Au4CSrTe (space group R3m) by r²SCAN+D4 => electronic density of states near the Fermi level (within about 0.2 eV) 0.620 states/eV per atom
GeSi3Ti4 (space group P2/m) by PBEsol => electronic density of states near the Fermi level (within about 0.2 eV) 0.535 states/eV per atom
Al3InLa2 (space group Pmm2), ε_biax = -1% in the (001) plane by r2SCAN => electronic density of states near the Fermi level (within about 0.2 eV) 0.471 states/eV per atom
TiS2 (titanium disulphide) (space group P-3m1), ε_biax = -2.4% in the (0001) plane by LDA (VWN) => electronic density of states near the Fermi level (within about 0.2 eV) 0.243 states/eV per atom, mean Fermi speed 4.205 10⁵ m/s
Fe2PSi (space group Pmc2_1), spin polarization neglected by PBEsol => electronic density of states near the Fermi level (within about 0.2 eV) 0.752 states/eV per atom
AgMo (space group Cmmm), under uniaxial strain of +3% in the [100] direction, other dimensions fixed by AM05 => electronic density of states near the Fermi level (within about 0.2 eV) 0.712 states/eV per atom, mean Fermi speed 5.454 10⁵ m/s, elastic strain energy 10.79 meV per atom, uniaxial stress (tension positive) 6.641 GPa
CdCu (space group Pm-3m) by r2SCAN => electronic density of states near the Fermi level (within about 0.2 eV) 0.248 states/eV per atom, mean Fermi speed 14.54 10⁵ m/s
TaW3Si3Ge (space group Pmm2), -0.8% biaxial strain in the (100) plane by PBEsol => electronic density of states near the Fermi level (within about 0.2 eV) 0.525 states/eV per atom, elastic strain energy 2.289 meV per atom, average in-plane stress (tensile positive) -2.655 GPa